Q: What does HSE06 give for N on Si's site with added H near the interface of nitrided SiO2 on 4H-SiC(11-20) (2.3 Å into the 4H-SiC from interface 1) (remark: one site in one model; the passivant doesn't stay bonded at the defect)?
A: The net spin moment (charge state 0) is 0.00 μB.